We ran r²SCAN ΔSCF on HSE06 geometries on an O atom (bonded to 4 Al at 1.79 to 2.06 Å; 4.5 Å from the defect's centre; 4.1 Å into the amorphous Al2O3 from the interface) at an O vacancy (charge 0; 3.1 Å into the amorphous Al2O3 from the interface) in a stack of a-ZrO₂ on a-Al₂O₃ (remark: atoms' shifts narrowly missed their lab check; one small model of the interface; includes a wider rearrangement of the stack) and found that its ΔBE (O 1s, same atom, with defect minus without) is 0.90 eV.
When an O atom (bonded to 4 Zn at 1.94 to 2.03 Å; 1.8 Å into the amorphous InGaZn4O7 from the interface) in a stack of amorphous Al2O3 on amorphous InGaZn4O7 is calculated with HSE06 ΔSCF (remark: atoms' shifts narrowly missed their lab check; one small model of the interface), the ΔBE(O 1s) vs. the amorphous InGaZn₄O₇ interior mean is 1.03 eV.
When an O atom (bonded to H and C; donating an H bond to O) of intact adsorbed tBuCOOH on hydroxylated m-HfO₂(1̄11) slab with 2.3 singly coordinated and 2.3 bridge-bonded OH groups per nm² of surface (coverage 0.76 per nm²) is calculated with HSE06 ΔSCF on r²SCAN+rVV10 geometries (remark: not checked against measurements; at best metastable, as a reacted form is lower), the core-level O 1s binding-energy shift (relative to O bonded to H and C in gaseous tBuCOOH) is -1.80 eV.
We ran HSE06 ΔSCF on an O atom (bonded to 4 Al at 1.80 to 2.25 Å; 4.6 Å from the defect's centre; 1.3 Å into the amorphous Al2O3 from the interface) at an O vacancy (charge 0; 0.5 Å into the amorphous SiO2 from the interface) in a stack of a-Al₂O₃ on a-SiO₂ (remark: atoms' shifts narrowly missed their lab check; one small model of the interface) and found that its O 1s binding energy shift relative to the average inside the defect-free amorphous Al₂O₃ is -0.01 eV.
When an O atom (neighbours Ga at 1.83 Å (which has 4 O), Zn at 1.90 Å (4 O), Ga at 1.96 Å (3 O); 2.8 Å from the defect) at interstitial H (charge -1; as H on metal; nearest metals Ga at 1.5 Å, Ga at 3.6 Å, Ga at 3.6 Å and Zn at 3.9 Å) in a-InGaZnO₄ (low density, 4.75 g/cc) is calculated with r²SCAN ΔSCF (remark: not checked against measurements; a learned potential made the glass; usually not the lowest form at this charge; without the cell's charged background, about 0.2 eV higher per unit of positive charge), the O 1s core-level binding energy shift relative to the O average in the defect-free film is 0.70 eV.
We ran r²SCAN ΔSCF on an O atom (of a hydroxyl; neighbours In at 2.18 Å (which has 6 O), In at 2.30 Å (6 O), In at 2.42 Å (5 O); H at 0.972 Å; 0.97 Å from the defect) at interstitial H (charge -1; as a hydroxyl; nearest metals In at 2.7 Å, In at 2.8 Å, In at 2.9 Å, In at 3.0 Å and Zn at 3.1 Å) in amorphous 3:1:1 indium-gallium-zinc oxide (remark: a learned potential made the glass; metals trap two of the electrons, and in HSE06 such forms are almost never as stable as charge +1; includes a lasting rearrangement of the glass; without the cell's charged background, about 0.2 eV higher per unit of positive charge) and found that its O 1s core-level binding energy shift relative to the O average in the defect-free film is 0.85 eV.
When an O atom (neighbours In at 2.11 Å (which has 5 O), In at 2.12 Å (6 O), In at 2.21 Å (5 O), In at 2.32 Å (6 O)) in amorphous In-Ga-Zn oxide (In:Ga:Zn = 2:1:1) (defect-free, quenched sample 4) is calculated with LAK ΔSCF on r²SCAN geometries (remark: not checked against measurements; a learned potential made the glass), the O 1s core-level binding energy shift relative to the O average in the defect-free film is 0.12 eV.
We ran PBEsol ΔSCF on r²SCAN+rVV10 geometries on an O atom (in O2; bonded to O, and to N of the surface) of reacted O3 (split into O (on Si) and O2 (on N and Si)) on clean β-Si₃N₄(0001) slab (coverage 0.67 per nm²) (remark: not checked against measurements; the surface is metastable, as it has a lower form; other products may be lower; less sure, as electrons probably drifted into a level that the hole pulls down) and found that its ΔBE(O 1s) vs. O bonded to O in O₃(g) is -3.05 eV.
When an O atom (bonded to 3 Hf at 2.06 to 2.14 Å; 6.4 Å into the amorphous HfO2 from the interface) in a stack of 1L WSe₂ covered by amorphous HfO₂ is calculated with r²SCAN ΔSCF on HSE06+D3(BJ) geometries (remark: atoms' shifts narrowly missed their lab check; one small model of the interface), the ΔBE(O 1s) vs. the amorphous HfO₂ interior mean is 0.33 eV.
When an O atom (in ClMoO2; bonded to Mo, and to W of the surface) of the adsorbed product of the step MoO2Cl2 → MoO2Cl* + Cl* on bare W(110) surface (coverage 0.88 per nm²) is calculated with PBEsol ΔSCF on r²SCAN+rVV10 geometries (remark: not checked against measurements; the product may have lower forms), the ΔEB(O 1s) relative to Mo-bonded O in MoO₂Cl₂ gas with the surface's pre-adsorption work function added is -3.34 eV.
When an O atom (bonded to 1 H at 0.96 Å and 1 Si at 1.64 Å with an angle of 112°; bonded to the added H; 2.0 Å into the amorphous SiO2 from the interface) at interstitial H (charge +1; 2.2 Å into the amorphous SiO2 from the interface) in a stack of monoclinic HfO2(001) on amorphous SiO2 is calculated with HSE06 ΔSCF (remark: atoms' shifts narrowly missed their lab check; one small model of the interface; includes a wider rearrangement of the stack; includes this model's interface dipole), the ΔEB(O 1s) relative to the average inside defect-free monoclinic HfO₂ is 2.13 eV.
When an O atom (of a hydroxyl; neighbours Zn at 1.92 Å (which has 4 O), Zn at 2.07 Å (4 O), Zn at 2.09 Å (4 O); H at 0.997 Å; 1.0 Å from the defect) at interstitial H (charge +1; as a hydroxyl; nearest metals Zn at 2.3 Å, Zn at 2.4 Å, Zn at 2.5 Å, Zn at 2.7 Å and Zn at 3.0 Å) in amorphous Ga-Zn-O with Ga:Zn = 1:5 is calculated with HSE06 ΔSCF on r²SCAN geometries (remark: a learned potential made the glass; without the cell's charged background, about 0.2 eV higher per unit of positive charge), the O 1s core-level binding energy shift relative to the O average in the defect-free film is 1.69 eV.
When an O atom (bonded to 2 Si at 1.63 Å with an angle of 151°; 0.2 Å into the Si from the Si/SiO2 interface at the channel's lower face) in a stack of HfO2/SiO2 on Si(001) (model 2) is calculated with PBEsol ΔSCF on HSE06 geometries (remark: atoms' shifts narrowly missed their lab check; one small model of the interface; includes this model's interface dipole), the O 1s photoelectron peak shift in binding energy, zeroed at the mean line within the amorphous SiO₂ film on the channel's upper side is -1.34 eV, the oxygen 1s chemical shift excluding final-state screening, referred to the average photoemission line inside the amorphous SiO₂ on the upper surface of the channel is -0.38 eV and the O 1s CLS, final-state part (ref. mean line inside a-SiO₂ on top channel face) is -0.96 eV.
When N on O's site next to a vacancy of O in Si2N2O (space group Cmc21) (charge -1, atom: O with 2 Si at 1.62 to 1.63 Å, 3.6 Å from the defect) is calculated with HSE06 ΔSCF on r²SCAN geometries (remark: such values missed their lab check), the O 1s core-level shift relative to the perfect crystal is -0.66 eV.
When an O atom (neighbours In at 2.14 Å (which has 5 O), In at 2.19 Å (5 O), In at 2.24 Å (6 O), In at 2.28 Å (6 O)) in amorphous In-Zn-O with In:Zn = 2:1 (defect-free, quenched sample 1) is calculated with LAK ΔSCF on r²SCAN geometries (remark: not checked against measurements; a learned potential made the glass), the O 1s core-level binding energy shift relative to the O average in the defect-free film is 0.10 eV.
We ran r²SCAN ΔSCF on an O atom (of a hydroxyl; neighbours Ga at 1.92 Å (which has 4 O), Zn at 2.04 Å (4 O), In at 2.47 Å (6 O); H at 1.002 Å; 1.0 Å from the defect) at interstitial H (charge +1; as a hydroxyl; nearest metals Zn at 2.2 Å, Ga at 2.4 Å, In at 2.5 Å, In at 2.8 Å and In at 2.9 Å) in amorphous 5:1:3 indium-gallium-zinc oxide (remark: a learned potential made the glass; without the cell's charged background, about 0.2 eV higher per unit of positive charge) and found that its O 1s core-level binding energy shift relative to the O average in the defect-free film is 1.44 eV.
We ran r²SCAN ΔSCF on an O atom (bonded to 3 Hf at 1.98 to 2.31 Å; 4.9 Å from the defect's centre; 4.4 Å into the amorphous HfO2 from the electrode's outer plane) at an O vacancy (4.2 Å into the amorphous HfO2 from the electrode's outer plane) in a stack of amorphous HfO₂ layer between (001)-oriented TiN electrodes with an additional 5.2 oxygen atoms per square nanometre (remark: atoms' shifts narrowly missed their lab check; one small model of the interface; the stack has a lower, rebuilt form; includes a wider rearrangement of the stack; the shift's zero is unsure by a few tenths of an eV) and found that its ΔEB(O 1s) relative to the mean EB 3 to 5.5 Å from the metal in amorphous HfO₂ without the defect is 0.53 eV.
When interstitial H next to interstitial H in alpha-Al2O3 (space group R-3c) (charge 0, atom: O with 4 Al at 1.87 to 2.01 Å, 1.8 Å from the defect) is calculated with PBEsol ΔSCF on r²SCAN geometries (remark: such values missed their lab check), the O 1s core-level shift relative to the perfect crystal is -0.06 eV.
When an O atom (bonded to C, and to Si and Co of the surface) of intact adsorbed HCHO on bare CoSi2(111), ending in a Si-Co-Si trilayer (coverage 0.91 per nm²) is calculated with RPBE ΔSCF on r²SCAN+rVV10 geometries (remark: not checked against measurements), the ΔEB(O 1s) relative to C-bonded O in HCHO gas with the surface's pre-adsorption work function added is -2.93 eV.
We ran RPBE ΔSCF on r²SCAN+rVV10 geometries on an O atom (bonded to C, and to 2 Mo of the surface; one of 2 alike) of intact adsorbed tricarbonyl(1,3-cyclohexadiene)ruthenium on bare Mo(110) surface (coverage 0.89 per nm²) (remark: not checked against measurements) and found that its core-level O 1s binding-energy shift (relative to O bonded to C in gaseous Ru(chd)(CO)3, after adding the adsorbate-free surface's work function) is -3.19 eV.
We ran LAK ΔSCF on r²SCAN geometries on an O atom (bonded to 1 Si at 1.59 Å and 1 Ti at 1.85 Å with an angle of 157°; 2.0 Å into the amorphous SiO2 from the electrode's outer plane) in a stack of pair of (001) TiN electrodes separated by amorphous HfO₂ and amorphous SiO₂ (stack enriched in O by 1.7 atoms/nm²) (remark: atoms' shifts narrowly missed their lab check; one small model of the interface; the shift's zero is unsure by a few tenths of an eV; includes this model's interface dipole) and found that its O 1s binding energy shift relative to the average in amorphous HfO₂ at 3 to 5.5 Å from the metal is -0.77 eV.
We ran HSE06 ΔSCF on r²SCAN geometries on an O atom (neighbours Zn at 1.92 Å (which has 4 O), Zn at 1.95 Å (4 O), In at 2.09 Å (6 O); 3.96 Å from the defect) at an O vacancy (charge 0; the missing O was bonded to 2 In and 2 Zn; nearest metals In at 1.5 Å, Zn at 1.9 Å, In at 2.6 Å, Zn at 3.0 Å and Zn at 3.0 Å) in amorphous In-Zn-O with In:Zn = 1:2 (remark: not checked against measurements; a learned potential made the glass) and found that its O 1s core-level binding energy shift relative to the O average in the defect-free film is -0.74 eV.
When an O atom (neighbours Zn at 1.91 Å (which has 4 O), Zn at 1.92 Å (4 O), In at 2.19 Å (4 O), Zn at 2.25 Å (4 O); 2.25 Å from the defect) at an O vacancy holding one H (charge +1; as H on metal; the missing O was bonded to 1 In, 1 Ga and 1 Zn; nearest metals Ga at 1.8 Å, In at 2.1 Å, Zn at 2.5 Å, Ga at 2.8 Å and Zn at 3.4 Å) in amorphous 1:2:1 indium-gallium-zinc oxide is calculated with r²SCAN ΔSCF (remark: not checked against measurements; a learned potential made the glass; without the cell's charged background, about 0.2 eV higher per unit of positive charge), the O 1s core-level binding energy shift relative to the O average in the defect-free film is -0.11 eV.
When an O atom (neighbours Ga at 1.88 Å (which has 4 O), Zn at 1.94 Å (4 O), In at 2.22 Å (5 O), In at 2.52 Å (6 O); 2.63 Å from the defect) at an O vacancy holding one H (charge +1; as H on metal; the missing O was bonded to 2 In, 1 Ga and 1 Zn; nearest metals Ga at 2.0 Å, Zn at 2.2 Å, In at 2.4 Å, In at 2.6 Å and In at 2.8 Å) in amorphous 4:1:1 indium-gallium-zinc oxide is calculated with r²SCAN ΔSCF (remark: not checked against measurements; a learned potential made the glass; without the cell's charged background, about 0.2 eV higher per unit of positive charge), the O 1s core-level binding energy shift relative to the O average in the defect-free film is 0.89 eV.
We ran HSE06 ΔSCF on an O atom (bonded to 1 Si at 1.66 Å and 2 Al at 1.93 to 1.97 Å; 0.9 Å into the amorphous Al2O3 from the interface) in a stack of Al2O3 on Si(001) (remark: atoms' shifts narrowly missed their lab check; one small model of the interface) and found that its ΔBE(O 1s) vs. the amorphous Al₂O₃ interior mean is -0.29 eV.
We ran r²SCAN ΔSCF on an O atom (neighbours Ga at 1.81 Å (which has 4 O), Ga at 1.92 Å (4 O), Ga at 1.94 Å (5 O); H at 2.26 Å; 2.26 Å from the defect) at an O vacancy holding one H (charge -1; as H on metal; the missing O was bonded to 3 Ga; nearest metals Ga at 1.3 Å, Ga at 1.8 Å, Ga at 2.5 Å, Ga at 3.0 Å and Ga at 3.1 Å) in amorphous Ga2O3 (remark: not checked against measurements; a learned potential made the glass; metals trap two of the electrons, and in HSE06 such forms are almost never as stable as charge +1; without the cell's charged background, about 0.2 eV higher per unit of positive charge) and found that its O 1s core-level binding energy shift relative to the O average in the defect-free film is -0.47 eV.
When an O atom (neighbours Ga at 1.81 Å (which has 4 O), Ga at 1.99 Å (5 O), In at 2.10 Å (6 O)) in amorphous In-Ga-O with In:Ga = 3:1 (defect-free, quenched sample 2) is calculated with HSE06 ΔSCF on r²SCAN geometries (remark: not checked against measurements; a learned potential made the glass), the O 1s core-level binding energy shift relative to the O average in the defect-free film is 0.20 eV.
We ran HSE06 ΔSCF on an O atom (bonded to 2 In at 2.08 to 2.14 Å and 2 Hf at 2.21 to 2.33 Å; 1.0 Å into the amorphous HfO2 from the interface) in a stack of a-HfO₂ on a-In₂O₃ (remark: atoms' shifts narrowly missed their lab check; one small model of the interface; includes this model's interface dipole) and found that its ΔBE(O 1s) vs. the amorphous In₂O₃ interior mean is 0.34 eV.
We ran HSE06 ΔSCF on an O atom (bonded to 1 Si at 1.57 Å and 1 La at 2.34 Å with an angle of 120°; 1.3 Å into the amorphous SiO2 from the interface) in a stack of a-La₂O₃ on a-SiO₂ (remark: atoms' shifts narrowly missed their lab check; one small model of the interface; includes this model's interface dipole) and found that its ΔBE(O 1s) vs. the amorphous La₂O₃ interior mean is 0.85 eV.
We ran r²SCAN ΔSCF on an O atom (of a hydroxyl; neighbours Zn at 2.13 Å (which has 4 O), In at 2.24 Å (5 O), In at 2.31 Å (5 O); H at 0.974 Å; 0.97 Å from the defect) at interstitial H (charge -1; as a hydroxyl; nearest metals Zn at 2.6 Å, In at 2.6 Å, In at 2.7 Å, Ga at 3.0 Å and Ga at 3.1 Å) in amorphous 1:3:2 indium-gallium-zinc oxide (remark: a learned potential made the glass; metals trap two of the electrons, and in HSE06 such forms are almost never as stable as charge +1; without the cell's charged background, about 0.2 eV higher per unit of positive charge) and found that its O 1s core-level binding energy shift relative to the O average in the defect-free film is 1.26 eV.
We ran HSE06 ΔSCF on r²SCAN geometries on an O atom (neighbours Ga at 1.86 Å (which has 4 O), Zn at 1.99 Å (4 O), Zn at 2.00 Å (4 O), Zn at 2.09 Å (4 O)) in amorphous Ga-Zn-O with Ga:Zn = 2:1 (defect-free, quenched sample 1) (remark: not checked against measurements; a learned potential made the glass) and found that its O 1s core-level binding energy shift relative to the O average in the defect-free film is 0.00 eV.
When Zr on Si's site next to a vacancy of O in α-quartz SiO2 (space group P3221) (charge +2, atom: O with 1 Si at 1.62 Å and 1 Zr at 1.94 Å, 1.9 Å from the defect) is calculated with HSE06 ΔSCF on r²SCAN geometries (remark: such values missed their lab check; an unsure alignment), the O 1s core-level shift relative to the perfect crystal is 0.40 eV.